First-principles data

Task: estimate the r2SCAN with spin-orbit coupling result for As<sub>2</sub>HgO<sub>8</sub>Th in I-4m2.
Answer: valence-band-edge spin splitting calculated with r²SCAN 6 meV, r2SCAN Rashba coefficient α<sub>R</sub> at the valence band maximum 0.16 eV Å, r²SCAN VB-edge uniaxial spin fraction 53 %, overall uniaxial spin fraction at the valence band maximum in r²SCAN 50 % and CB-edge spin splitting Δ<sub>c</sub> from r2SCAN 0.000 meV

Q: What does r2SCAN with spin-orbit coupling give for gallium aluminum sulfide (GaAlS<sub>3</sub>) in R-3m?
A: The valence-band-edge spin splitting calculated with r²SCAN is 0.000 meV, the r2SCAN Rashba coefficient α<sub>R</sub> at the valence band maximum is 0.00 eV Å, the CB-edge spin splitting Δ<sub>c</sub> from r2SCAN is 0.000 meV, the CBM Rashba splitting parameter calculated with r²SCAN is 0.00 eV Å and the valley splitting at the valence band maximum (r2SCAN) is 0.000 meV.

Q: What does r2SCAN with spin-orbit coupling give for thallium lead chloride (TlPb<sub>2</sub>Cl<sub>7</sub>) in C2/m?
A: The valence-band-edge spin splitting calculated with r²SCAN is 0.000 meV, the r2SCAN Rashba coefficient α<sub>R</sub> at the valence band maximum is 0.00 eV Å, the CB-edge spin splitting Δ<sub>c</sub> from r2SCAN is 0.000 meV, the CBM Rashba splitting parameter calculated with r²SCAN is 0.00 eV Å and the valley splitting at the valence band maximum (r2SCAN) is 0.000 meV.

Q: What does r2SCAN with spin-orbit coupling give for LaOI (lanthanum oxyiodide) in P4/nmm?
A: The valence-band-edge spin splitting calculated with r²SCAN is 0.000 meV, the r2SCAN Rashba coefficient α<sub>R</sub> at the valence band maximum is 0.00 eV Å, the CB-edge spin splitting Δ<sub>c</sub> from r2SCAN is 0.000 meV, the CBM Rashba splitting parameter calculated with r²SCAN is 0.00 eV Å and the valley splitting at the valence band maximum (r2SCAN) is 0.000 meV.

Q: What does r2SCAN with spin-orbit coupling give for Ac<sub>3</sub>KP<sub>2</sub>Te<sub>2</sub> in R-3m?
A: The valence-band-edge spin splitting calculated with r²SCAN is 0.000 meV, the r2SCAN Rashba coefficient α<sub>R</sub> at the valence band maximum is 0.00 eV Å, the CB-edge spin splitting Δ<sub>c</sub> from r2SCAN is 0.000 meV, the CBM Rashba splitting parameter calculated with r²SCAN is 0.00 eV Å and the valley splitting at the valence band maximum (r2SCAN) is 0.000 meV.

Task: estimate the r2SCAN with spin-orbit coupling result for RbIO<sub>3</sub> (rubidium iodate) in I-43m.
Answer: valence-band-edge spin splitting calculated with r²SCAN 0.000 meV, r2SCAN Rashba coefficient α<sub>R</sub> at the valence band maximum 0.00 eV Å, CB-edge spin splitting Δ<sub>c</sub> from r2SCAN 0.000 meV, CBM Rashba splitting parameter calculated with r²SCAN 0.00 eV Å and valley splitting at the valence band maximum (r2SCAN) 0.000 meV

Q: What does r2SCAN with spin-orbit coupling give for GeO<sub>6</sub>Rb<sub>2</sub>Te in R3?
A: The valence-band-edge spin splitting calculated with r²SCAN is 2 meV, the CB-edge spin splitting Δ<sub>c</sub> from r2SCAN is 0.000 meV, the CBM Rashba splitting parameter calculated with r²SCAN is 0.00 eV Å and the valley splitting at the valence band maximum (r2SCAN) is 2 meV.